DFT results

CrB-type HfAl, (011)-oriented single crystal, current in the (011) plane at 90° to [100], completely diffuse boundary scattering at the surfaces | r2SCAN + a Boltzmann size-effect model (remark: not checked against measurements; its bulk resistivity comes from a calculation that missed its lab check) | resistivity of a 5 nm wide square wire at 295 K 86.8 μΩ·cm | resistivity of a 10 nm wide square wire at 295 K 64.3 μΩ·cm | resistivity of a 20 nm wide square wire at 295 K 53.0 μΩ·cm
L12 Zr3Al, grain-boundary-free, perfectly rough surfaces (p = 0), orientationally averaged | r2SCAN + a Boltzmann size-effect model (remark: not checked against measurements; its bulk resistivity comes from a calculation that missed its lab check) | resistivity of a 5 nm wide square wire at 295 K 63.7 μΩ·cm | resistivity of a 10 nm wide square wire at 295 K 49.1 μΩ·cm | resistivity of a 20 nm wide square wire at 295 K 42.1 μΩ·cm | resistivity of a 50 nm wide square wire at 295 K 38.3 μΩ·cm
Li2RhAl (space group F-43m), (111)-oriented single crystal, current direction [10-1], completely diffuse boundary scattering at the surfaces | r2SCAN + a Boltzmann size-effect model (remark: not checked against measurements; its bulk resistivity comes from a calculation that missed its lab check) | resistivity of a 5 nm wide square wire at 295 K 25.2 μΩ·cm | resistivity of a 10 nm wide square wire at 295 K 16.3 μΩ·cm | resistivity of a 20 nm wide square wire at 295 K 11.7 μΩ·cm
breithauptite (nickel monoantimonide) (space group P63/mmc), grain-boundary-free, perfectly rough surfaces (p = 0), orientationally averaged | RPBE + a Boltzmann size-effect model (remark: not checked against measurements; its bulk resistivity comes from a calculation that missed its lab check) | resistivity of a 5 nm wide square wire at 295 K 30.6 μΩ·cm | resistivity of a 10 nm wide square wire at 295 K 20.6 μΩ·cm | resistivity of a 20 nm wide square wire at 295 K 15.5 μΩ·cm | resistivity of a 50 nm wide square wire at 295 K 12.6 μΩ·cm
CsCl-type PdCu, (111)-oriented single crystal, current direction [10-1], completely diffuse boundary scattering at the surfaces | r2SCAN + a Boltzmann size-effect model (remark: not checked against measurements; its bulk resistivity comes from a calculation that missed its lab check) | resistivity of a 5 nm wide square wire at 295 K 26.4 μΩ·cm | resistivity of a 10 nm wide square wire at 295 K 15.1 μΩ·cm | resistivity of a 20 nm wide square wire at 295 K 9.37 μΩ·cm
CrB-type CaSi (space group Cmcm), (010) top surface, current in that plane and perpendicular to [001], single crystal with fully diffuse surfaces | r2SCAN + a Boltzmann size-effect model (remark: not checked against measurements; its bulk resistivity comes from a calculation that missed its lab check) | resistivity of a 5 nm wide square wire at 295 K 91.2 μΩ·cm | resistivity of a 10 nm wide square wire at 295 K 65.4 μΩ·cm | resistivity of a 20 nm wide square wire at 295 K 52.1 μΩ·cm
niobium(II) sulfide (NbS) (space group P-6m2), (10-11)-oriented single crystal, current in the (10-11) plane at 90° to [-12-10], completely diffuse boundary scattering at the surfaces | r2SCAN + a Boltzmann size-effect model (remark: not checked against measurements; its bulk resistivity comes from a calculation that missed its lab check) | resistivity of a 5 nm wide square wire at 295 K 31.7 μΩ·cm | resistivity of a 10 nm wide square wire at 295 K 24.2 μΩ·cm | resistivity of a 20 nm wide square wire at 295 K 20.5 μΩ·cm
HfIr3 (space group Pm-3m), (001) top surface, current along [100], single crystal with fully diffuse surfaces | r2SCAN + a Boltzmann size-effect model (remark: not checked against measurements; its bulk resistivity comes from a calculation that missed its lab check) | resistivity of a 5 nm wide square wire at 295 K 28.8 μΩ·cm | resistivity of a 10 nm wide square wire at 295 K 19.7 μΩ·cm | resistivity of a 20 nm wide square wire at 295 K 15.0 μΩ·cm
L10 CuAu, (100)-oriented single crystal, current direction [010], completely diffuse boundary scattering at the surfaces | RPBE + a Boltzmann size-effect model (remark: not checked against measurements; its bulk resistivity comes from a calculation that missed its lab check; the lattice has imaginary phonons at 295 K in one or more functionals) | resistivity of a 5 nm wide square wire at 295 K 17.2 μΩ·cm | resistivity of a 10 nm wide square wire at 295 K 10.8 μΩ·cm | resistivity of a 20 nm wide square wire at 295 K 7.31 μΩ·cm
6R-calcium disilicide, (10-10)-oriented single crystal, current in the (10-10) plane at 90° to [-12-10], completely diffuse boundary scattering at the surfaces | r2SCAN + a Boltzmann size-effect model (remark: not checked against measurements; its bulk resistivity comes from a calculation that missed its lab check) | resistivity of a 5 nm wide square wire at 295 K 83.9 μΩ·cm | resistivity of a 10 nm wide square wire at 295 K 57.6 μΩ·cm | resistivity of a 20 nm wide square wire at 295 K 43.2 μΩ·cm
Al8Mo3 (space group C2/m), (101) top surface, current in that plane and perpendicular to [010], single crystal with fully diffuse surfaces | r2SCAN + a Boltzmann size-effect model (remark: not checked against measurements; its bulk resistivity comes from a calculation that missed its lab check; it has a gap in HSE06, so may be no metal) | resistivity of a 5 nm wide square wire at 295 K 1050 μΩ·cm | resistivity of a 10 nm wide square wire at 295 K 679 μΩ·cm | resistivity of a 20 nm wide square wire at 295 K 471 μΩ·cm
Li2PtIn (space group F-43m), (110) top surface, current along [1-10], single crystal with fully diffuse surfaces | r2SCAN + a Boltzmann size-effect model (remark: not checked against measurements; its bulk resistivity comes from a calculation that missed its lab check) | resistivity of a 5 nm wide square wire at 295 K 27.2 μΩ·cm | resistivity of a 10 nm wide square wire at 295 K 17.8 μΩ·cm | resistivity of a 20 nm wide square wire at 295 K 13.1 μΩ·cm
delta-Ni2Al3, grain-boundary-free, perfectly rough surfaces (p = 0), orientationally averaged | PBEsol + a Boltzmann size-effect model (remark: not checked against measurements; its bulk resistivity comes from a calculation that missed its lab check) | resistivity of a 5 nm wide square wire at 295 K 33.7 μΩ·cm | resistivity of a 10 nm wide square wire at 295 K 19.6 μΩ·cm | resistivity of a 20 nm wide square wire at 295 K 12.4 μΩ·cm | resistivity of a 50 nm wide square wire at 295 K 7.98 μΩ·cm
SrAg2Si2 (space group I4/mmm), (101)-oriented single crystal, current in the (101) plane at 90° to [010], completely diffuse boundary scattering at the surfaces | r2SCAN + a Boltzmann size-effect model (remark: not checked against measurements; its bulk resistivity comes from a calculation that missed its lab check) | resistivity of a 5 nm wide square wire at 295 K 30.4 μΩ·cm | resistivity of a 10 nm wide square wire at 295 K 19.4 μΩ·cm | resistivity of a 20 nm wide square wire at 295 K 13.7 μΩ·cm
YPd (space group Cmcm), (111) top surface, current along [1-10], single crystal with fully diffuse surfaces | r2SCAN + a Boltzmann size-effect model (remark: not checked against measurements; its bulk resistivity comes from a calculation that missed its lab check) | resistivity of a 5 nm wide square wire at 295 K 82.9 μΩ·cm | resistivity of a 10 nm wide square wire at 295 K 53.4 μΩ·cm | resistivity of a 20 nm wide square wire at 295 K 38.8 μΩ·cm
dinickel boride (Ni2B) (space group I4/mcm), (100)-oriented single crystal, current direction [001], completely diffuse boundary scattering at the surfaces | r2SCAN + a Boltzmann size-effect model (remark: not checked against measurements; its bulk resistivity comes from a calculation that missed its lab check) | resistivity of a 5 nm wide square wire at 295 K 15.2 μΩ·cm | resistivity of a 10 nm wide square wire at 295 K 10.7 μΩ·cm | resistivity of a 20 nm wide square wire at 295 K 8.41 μΩ·cm
nickel monosilicide (NiSi) (space group Pmmn), orientation-averaged, single crystal, totally diffuse boundaries (p = 0), setting with a < b | r2SCAN + a Boltzmann size-effect model (remark: not checked against measurements; its bulk resistivity comes from a calculation that missed its lab check) | resistivity of a 5 nm wide square wire at 295 K 37.2 μΩ·cm | resistivity of a 10 nm wide square wire at 295 K 23.4 μΩ·cm | resistivity of a 20 nm wide square wire at 295 K 16.4 μΩ·cm | resistivity of a 50 nm wide square wire at 295 K 12.2 μΩ·cm
NbRh3 (space group P63/mmc), grain-boundary-free, perfectly rough surfaces (p = 0), orientationally averaged | r2SCAN + a Boltzmann size-effect model (remark: not checked against measurements; its bulk resistivity comes from a calculation that missed its lab check) | resistivity of a 5 nm wide square wire at 295 K 30.3 μΩ·cm | resistivity of a 10 nm wide square wire at 295 K 20.5 μΩ·cm | resistivity of a 20 nm wide square wire at 295 K 15.6 μΩ·cm | resistivity of a 50 nm wide square wire at 295 K 12.6 μΩ·cm
MnP-type palladium monosilicide, (101)-oriented single crystal, current in the (101) plane at 90° to [010], completely diffuse boundary scattering at the surfaces | r2SCAN + a Boltzmann size-effect model (remark: not checked against measurements; its bulk resistivity comes from a calculation that missed its lab check) | resistivity of a 5 nm wide square wire at 295 K 47.2 μΩ·cm | resistivity of a 10 nm wide square wire at 295 K 30.3 μΩ·cm | resistivity of a 20 nm wide square wire at 295 K 21.8 μΩ·cm
MgIn (space group P4/mmm), (111)-oriented single crystal, current direction [1-10], completely diffuse boundary scattering at the surfaces | r2SCAN + a Boltzmann size-effect model (remark: not checked against measurements; its bulk resistivity comes from a calculation that missed its lab check) | resistivity of a 5 nm wide square wire at 295 K 25.6 μΩ·cm | resistivity of a 10 nm wide square wire at 295 K 15.0 μΩ·cm | resistivity of a 20 nm wide square wire at 295 K 9.75 μΩ·cm
RhSi (space group Pnma), (101) top surface, current along [010], single crystal with fully diffuse surfaces | r2SCAN + a Boltzmann size-effect model (remark: not checked against measurements; its bulk resistivity comes from a calculation that missed its lab check) | resistivity of a 5 nm wide square wire at 295 K 39.4 μΩ·cm | resistivity of a 10 nm wide square wire at 295 K 31.1 μΩ·cm | resistivity of a 20 nm wide square wire at 295 K 27.2 μΩ·cm
half-Heusler MgPdSb, (001)-oriented single crystal, current direction [110], completely diffuse boundary scattering at the surfaces | r2SCAN + a Boltzmann size-effect model (remark: not checked against measurements; its bulk resistivity comes from a calculation that missed its lab check) | resistivity of a 5 nm wide square wire at 295 K 34.7 μΩ·cm | resistivity of a 10 nm wide square wire at 295 K 22.0 μΩ·cm | resistivity of a 20 nm wide square wire at 295 K 15.7 μΩ·cm
titanium tin carbide MAX phase, grain-boundary-free, perfectly rough surfaces (p = 0), orientationally averaged | PBEsol + a Boltzmann size-effect model (remark: not checked against measurements; its bulk resistivity comes from a calculation that missed its lab check) | resistivity of a 5 nm wide square wire at 295 K 47.9 μΩ·cm | resistivity of a 10 nm wide square wire at 295 K 31.1 μΩ·cm | resistivity of a 20 nm wide square wire at 295 K 22.7 μΩ·cm | resistivity of a 50 nm wide square wire at 295 K 17.9 μΩ·cm
Heusler Cu2TiAl, (111)-oriented single crystal, current in the (111) plane at 90° to [10-1], completely diffuse boundary scattering at the surfaces | r2SCAN + a Boltzmann size-effect model (remark: not checked against measurements; its bulk resistivity comes from a calculation that missed its lab check) | resistivity of a 5 nm wide square wire at 295 K 38.6 μΩ·cm | resistivity of a 10 nm wide square wire at 295 K 26.5 μΩ·cm | resistivity of a 20 nm wide square wire at 295 K 20.6 μΩ·cm
PdAl (space group P213), (001)-oriented single crystal, current direction [100], completely diffuse boundary scattering at the surfaces | r2SCAN + a Boltzmann size-effect model (remark: not checked against measurements; its bulk resistivity comes from a calculation that missed its lab check; leaves out conduction by topological surface states) | resistivity of a 5 nm wide square wire at 295 K 47.4 μΩ·cm | resistivity of a 10 nm wide square wire at 295 K 31.5 μΩ·cm | resistivity of a 20 nm wide square wire at 295 K 22.7 μΩ·cm
HfCo2Si2 (space group I4/mmm), grain-boundary-free, perfectly rough surfaces (p = 0), orientationally averaged | r2SCAN + a Boltzmann size-effect model (remark: not checked against measurements; its bulk resistivity comes from a calculation that missed its lab check) | resistivity of a 5 nm wide square wire at 295 K 43.4 μΩ·cm | resistivity of a 10 nm wide square wire at 295 K 28.8 μΩ·cm | resistivity of a 20 nm wide square wire at 295 K 21.3 μΩ·cm | resistivity of a 50 nm wide square wire at 295 K 16.9 μΩ·cm
D022-TiGa3 (space group I4/mmm), (111)-oriented single crystal, current direction [1-10], completely diffuse boundary scattering at the surfaces | r2SCAN + a Boltzmann size-effect model (remark: not checked against measurements; its bulk resistivity comes from a calculation that missed its lab check) | resistivity of a 5 nm wide square wire at 295 K 28.1 μΩ·cm | resistivity of a 10 nm wide square wire at 295 K 19.9 μΩ·cm | resistivity of a 20 nm wide square wire at 295 K 15.6 μΩ·cm
HfNi2Si2 (space group I4/mmm), (100) top surface, current in that plane and perpendicular to [010], single crystal with fully diffuse surfaces | r2SCAN + a Boltzmann size-effect model (remark: not checked against measurements; its bulk resistivity comes from a calculation that missed its lab check) | resistivity of a 5 nm wide square wire at 295 K 21.0 μΩ·cm | resistivity of a 10 nm wide square wire at 295 K 14.5 μΩ·cm | resistivity of a 20 nm wide square wire at 295 K 11.2 μΩ·cm
face-centered cubic gold, (001)-oriented single crystal, current direction [110], completely diffuse boundary scattering at the surfaces | r2SCAN + a Boltzmann size-effect model (remark: not checked against measurements) | resistivity of a 5 nm wide square wire at 295 K 14.8 μΩ·cm | resistivity of a 10 nm wide square wire at 295 K 9.33 μΩ·cm | resistivity of a 20 nm wide square wire at 295 K 6.29 μΩ·cm
LuRu (space group Pm-3m), (111) top surface, current in that plane and perpendicular to [10-1], single crystal with fully diffuse surfaces | r2SCAN + a Boltzmann size-effect model (remark: not checked against measurements; its bulk resistivity comes from a calculation that missed its lab check) | resistivity of a 5 nm wide square wire at 295 K 23.2 μΩ·cm | resistivity of a 10 nm wide square wire at 295 K 14.9 μΩ·cm | resistivity of a 20 nm wide square wire at 295 K 10.8 μΩ·cm
Pd5AgP (space group P4/mmm), (001)-oriented single crystal, current direction [100], completely diffuse boundary scattering at the surfaces | r2SCAN + a Boltzmann size-effect model (remark: not checked against measurements; its bulk resistivity comes from a calculation that missed its lab check) | resistivity of a 5 nm wide square wire at 295 K 32.9 μΩ·cm | resistivity of a 10 nm wide square wire at 295 K 20.8 μΩ·cm | resistivity of a 20 nm wide square wire at 295 K 14.6 μΩ·cm
α-moly disilicide, (111)-oriented single crystal, current in the (111) plane at 90° to [1-10], completely diffuse boundary scattering at the surfaces | r2SCAN + a Boltzmann size-effect model (remark: not checked against measurements; its bulk resistivity comes from a calculation that missed its lab check) | resistivity of a 5 nm wide square wire at 295 K 86.9 μΩ·cm | resistivity of a 10 nm wide square wire at 295 K 49.1 μΩ·cm | resistivity of a 20 nm wide square wire at 295 K 30.3 μΩ·cm